Calculated properties

- amorphous HfO2 with 6.7 F per nm², surface Hf atom (bonded to 3 O and 4 F, and to N of the adsorbate; 2.7 Å below the adsorbate-free surface's top heavy atom) beside intact adsorbed aniline, coverage 0.84 per nm²: HSE06 ΔSCF on r2SCAN+rVV10 geometries (remark: its lab check passed, but had no case like this; one small patch, and a learned potential made the glass; the surface is metastable, as it has a lower form; its calibration, in a metal, may not carry over; less sure for a transition metal in a compound) Hf 4f7/2 binding energy (referenced to the vacuum level of the adsorbate-free surface, calibrated to one measured line) 22.68 eV
- bimolecular gas-phase exchange TiCl4 + Zn(C2H5)2 → Ti(C2H5)Cl3 + Zn(C2H5)Cl: ωB97X-D3(BJ) length of the newly formed Ti–C bond in the first product 2.01 Å, MBO(Ti–C) for the new bond in the first product 1.14, q_Hirshfeld(Ti) in product 1 0.44 e, interatomic distance R(Zn-Cl) of the newly created bond in the second product 2.11 Å, Zn-Cl Mayer BO (bond formed, product 2) 1.02, Hirshfeld (stockholder) charge on the second product's Zn atom 0.50 e